crystal & system & method & remark & result \\
\hline
amorphous InGaZnO4 of low density (5.24 g/cm³) & Ga atom (bonded to 4 O; 3.85 Å from the defect) at an O vacancy holding one H (charge +1; as H on metal; the missing O was bonded to 1 In, 1 Ga and 1 Zn; nearest metals In at 2.1 Å, Zn at 2.4 Å, Ga at 3.3 Å, In at 3.5 Å and Zn at 3.7 Å) & LAK on r2SCAN geometries & such values missed their lab check; a learned potential made the glass; includes a lasting rearrangement of the glass & ⁷¹Ga C_Q -17.3 MHz \\
InMe3 adsorbed on α-cristobalite SiO2(101) with 2.4 OSiMe3 and 2.4 OH per nm² & molecular adsorption, coverage 0.61 nm⁻² & HSE06-D3//r2SCAN+rVV10 & not checked against measurements; distant slab atoms move, so it may depend on the cell's size; one of several forms of this termination & energy of adsorption, negative when adsorption is favorable -0.69 eV \\